DFT results

Formula; Space group; Case; Method; Remark; Result
Cu3Au4; I4/mmm; -; r2SCAN meta-GGA; -; volume per atom 15 Å3/atom
ScBC; P63/mmc; -; r2SCAN meta-GGA; -; "elongation of the crystal's equilibrium form 1.09; degree of flatness of the equilibrium particle shape 1; average surface energy of the equilibrium crystal shape 2.01 J m-2; E_f of a 5 nm nanoparticle -0.517 eV per atom; degree of sphericity of the equilibrium crystal habit 0.95"
LuPdGa; Pnma; (210) surface plane; r2SCAN meta-GGA; -; surface energy per unit area 1.3 J m-2
AgCuInGaTe4; I-4; -; HSE06+D3; -; "calculated direct band gap 1.27 eV; calculated E_gap with SO coupling 1.03 eV; crystal density 6.18 g/cm³; formation energy ΔEcp relative to the most competing phases 4 meV/atom"
Tl3Te2; P-3m1; -; r2SCAN meta-GGA; -; net magnetization 0.0 μB per atom
InTaSe2; P-6m2; -; GGA-PBEsol; -; "shear modulus G 23 GPa; Young's modulus E 61 GPa"
Y5Zr3N8; R-3m; P interstitial defect; r2SCAN meta-GGA; with one N atom pushed out of its site; "binding energy of a single interstitial P atom -3.91 eV; volume occupied by a single inserted P atom 24.3 Å³"
TiNi4P2; P4_2/mnm; -; r2SCAN meta-GGA; -; "shear modulus G 78 GPa; Young's modulus E 208 GPa"
BaMgO2; P3_121; Fe interstitial defect; r²SCAN, against HSE06's band edges; -; "depth of the donor charge transition level from the CBM 0.67 eV; energy separation between the deepest defect level and the nearest band edge 1.92 eV"
Sr9Cu2Zn4O14; C2/m; -; HSE06 hybrid DFT; -; calculated energy gap 3.6 eV
AgFe2Cl6; C2; -; r²SCAN+U+rVV10; -; formation energy -0.9 eV per atom
CuAu-ordered In0.5Al0.5As; P-4m2; Cu substituting for Al; the study of a defect in DD-RSH-CAM (in r²SCAN+rVV10's lattice); -; "EA − E_VBM of the defect (DD-RSH-CAM) 0.14 eV; deepest defect level from the nearest band edge (DD-RSH-CAM) 0.48 eV"